Simulation summary

1. a-SiO$_{2}$ with OH coverage of 4.1 nm⁻², C atom (in C2F3O2; bonded to 2 O and C) of the adsorbed product of the step OH* + CF3COOH → O2CCF3* + H2O, coverage 0.69 × 10¹⁴ cm⁻²: r2SCAN ΔSCF on r2SCAN+rVV10 geometries (remark: not checked against measurements; one small patch, and a learned potential made the glass; the surface is metastable, as it has a lower form; the product may have lower forms; less sure, as electrons probably drifted into a level that the hole pulls down) ΔBE(C 1s) vs. C bonded to 2 O and C in CF$_{3}$COOH(g) -0.56 eV, final-state contribution to the C 1s core-level shift relative to C bonded to 2 O and C in gas-phase CF$_{3}$COOH -1.17 eV